First-principles data

Compound; Symmetry; Method; Remark; Mixing energy relative to Mo2N and W2N in the Pmmn structure [meV/atom]
ordered Mo1.5W0.5N; Pmm2, No. 25; LAK; doubtful: it includes the strain energy of another functional's geometry; -10.95